Simulation summary

We ran GGA-PBEsol on cubic Na4Br3Cl in Pm-3m and found that its crystallographic density Dx is 3.026 g/cm3, its nearest-neighbor distance averaged over all atoms is 2.931 Å, its lattice constant a is 5.862 Å, its average distance from Cl to its 6 nearest neighbors is 2.931 Å and its average distance from Br to its 6 nearest neighbors is 2.931 Å.
We ran HSE on a neutral missing O atom (site 1 of 3) in orthorhombic Li2FeAlO4 in Pmn2_1 (32 atoms/cell) and found that its calculated E_gap (HOMO-LUMO) is 1.262 eV, its total magnetic moment per cell is 18 μB and its largest on-site spin moment is 4.134 μB.
We ran GGA-PBEsol on the (10-10) surface of rhombohedral PdNi3 in R-3m (3.7 Å thick film) and found that its net magnetic moment μ is 0.66 μB/atom.
When a neutral Zn vacancy (site 1 of 3) in Ba2Pt3PdZn4 in P-4m2 (30-atom cell, from the pure elements) is calculated with r²SCAN, the E_f is 1.28 eV.
We ran DFT-LDA on As substituting for Cu (site 1 of 2) in Cu3SbSe4 in I-42m (1 in 12) (remark: doubtful: it includes the strain energy of another functional's geometry) and found that its substitution energy is 1.06 eV.
We ran HSE on the (001) surface of K2NiF4-type K2CoF4 in I4/mmm (6.5 Å film) and found that its largest on-site spin moment is 2.766 μB.
We ran PET-OMat-S (machine-learned potential) on the (11-20) surface of rhombohedral MgCdTe2 in R3m (4.6 Å thick film) and found that its specific surface energy is 0.21 J/m².
When orthorhombic Ca2SiTe2Se2 in Cmmm is calculated with GGA-PBEsol, the crystallographic density Dx is 4.128 g/cm3, the nearest-neighbor distance averaged over all atoms is 2.714 Å, the lattice constant a is 9.559 Å, the b-axis length is 11.26 Å, the cell length c is 3.896 Å and the average nearest-neighbor distance for selenium atoms is 2.592 Å.
We ran GGA-PBEsol on a substitutional Ge impurity at the Si site in tetragonal Nb4ZnSi in P4/mcc (1 of 4 replaced) and found that its near-Fermi-level density of states (DOS, window half-width ≈ 0.4 eV) is 0.708 states/eV per atom.
When a thin film exposing the (110) face of CaScAu4 (roughly 10 Å in thickness, outermost Au sites occupied by Pd) is calculated with HISS, the WF is 3.27 eV.
We ran HSE on Ca2Mg2SiGe in Imma and found that its atomic volume is 23.6 Å³/atom.
We ran GGA-PBEsol on a thin film exposing the (100) face of Ca6GaAl (~13 Å slab cut parallel to the {110} planes of the tetragonal parent structure) and found that its calculated Eg is 0.00 eV.
When the (11-20) surface of rhombohedral Co3Cu5 in R-3m (3.7 Å thick film) is calculated with GGA-PBEsol, the net magnetic moment μ is 0.65 μB/atom.
We ran PBEsol+SOC on cubic Ta3Co in Pm-3n and found that its near-Fermi-level density of states (DOS, window half-width ≈ 0.4 eV) is 0.782 states/eV per atom.
When the (101) surface of tetragonal KTlCl4 in I4_1/a (12.6 Å thick film) is calculated with DFT-LDA, the ionization potential (IP) is 7.32 eV.
We ran GGA-PBEsol on the (100) surface of tetragonal U2Pd2Sn in P4/mbm (11.2 Å thick film) and found that its specific surface energy is 1.64 J/m².
When Ag2SiS3 in Cmc21 is calculated with evGW0@r²SCAN, the median optical excitation energy is 6.975 eV.
We ran r²SCAN on the (11-20) surface of Sn2Ge3Se2Te3 in R3m (6.3 Å film) and found that its specific surface energy is 0.32 J/m².
We ran r²SCAN on the (10-10) surface of Hf3RhPd2Al3 in P-62m (18.6 Å film) and found that its specific surface energy is 2.11 J/m².
When the (100) surface of tetragonal UAsTe in P4/nmm (6.1 Å thick film) is calculated with r²SCAN (remark: doubtful: the cell isn't fully relaxed), the specific surface energy is 1.00 J/m².
We ran GGA-PBEsol on Mn2Rh3Ge in P-3m1 and found that its lattice constant a is 4.234 Å and its cell length c is 5.199 Å.
We ran r²SCAN+D3(BJ) on a substitutional Pb impurity at the Sn site (site 3 of 3) in trigonal ZrSn3S8 in P3m1 (11.1% Pb substitution) and found that its calculated largest energy gap near the Fermi level is 1.079 eV and its calculated E_gap (HOMO-LUMO) is 1.079 eV.
We ran SevenNet-l3i5 (machine-learned potential) on the (11-20) surface of hexagonal LaAuSn in P6_3mc (7.1 Å thick film) and found that its specific surface energy is 0.73 J/m².
We ran r²SCAN on a neutral Ru-on-Ti antisite (site 3 of 3) in Ti5Ru2C3 in R-3m (40-atom cell) and found that its average outward relaxation of the first-neighbor shell around the defect is 0.039 Å and its displacement d_max of the most displaced host atom is 0.119 Å.
We ran r²SCAN on Zr3Pt2AuAl3 in P-62m and found that its near-Fermi-level density of states (DOS, window half-width ≈ 0.2 eV) is 0.461 states/eV per atom.
We ran BLYP on a substitutional Sb impurity at the Al site in trigonal Co2AlSi2 in P-3m1 (1 of 6 replaced) (remark: doubtful: it includes the strain energy of another functional's geometry) and found that its substitution energy is 3.12 eV.
We ran r²SCAN on a substitutional Hg impurity at the Al site (site 6 of 6) in trigonal CoCu3Al6 in P3m1 (1 of 18 replaced) (remark: doubtful) and found that its substitution energy is 1.09 eV.
We ran HSE on Co substituting for Ir in Ba6IrPt2 in R-3 (1 in 4) and found that its substitution energy is 2.43 eV.
We ran GGA-PBEsol on a substitutional Rh impurity at the Mg site in zinc blende magnesium selenide in F-43m (3.7% Rh substitution) and found that its total magnetic moment per cell is 3 μB and its largest on-site spin moment is 1.597 μB.
When a substitutional Si impurity at the P site in orthorhombic FrGaP in Immm (16.7% Si substitution) is calculated with r²SCAN+D4+SOC, the near-Fermi-level density of states (DOS, window half-width ≈ 0.4 eV) is 0.260 states/eV per atom.
We ran r²SCAN on rhombohedral Ta2RuNiSi2 in R3m (remark: doubtful) and found that its average electron effective mass is 0.25 m₀.
When hexagonal Y6Ni3PtAg6 in P-6 is calculated with r²SCAN, the crystallographic density Dx is 7.779 g/cm3, the nearest-neighbor distance averaged over all atoms is 2.831 Å, the lattice constant a is 7.261 Å, the cell length c is 7.256 Å, the average distance from Pt to its 9 nearest neighbors is 2.891 Å and the average distance from Ni to its 9 nearest neighbors is 2.839 Å.